AlRu2Nb [Pm-3m]
functional: PBEsol
transverse elastic wave velocity in the polycrystal: 3.473 km s⁻¹
Debye temperature from elastic constants: 474.8 K